Calculated properties

Q: What does DFT-r2SCAN give for hexagonal PaSe (P-6m2)?
A: The crystallographic density Dx is 10.28 g/cm3, the E_coh is 5.65 eV per atom and the total DOS at the Fermi energy is 0.409 per eV per atom.

Task: estimate the DFT-PBEsol result for orthorhombic KSr3Ge4 (Pmm2).
Answer: volume 29 Å3/atom

Task: estimate the r2SCAN+rVV10, averaged at 300 K result for rhombohedral Zr2N2ICl (R3m).
Answer: average effective mass of holes 0.69 mₑ

Q: What does DFT-HSE06 give for tetragonal FrLaO2 (I-42d) (remark: without LO-TO splitting)?
A: The maximum zone-center phonon frequency (no LO-TO splitting) is 616 cm⁻¹.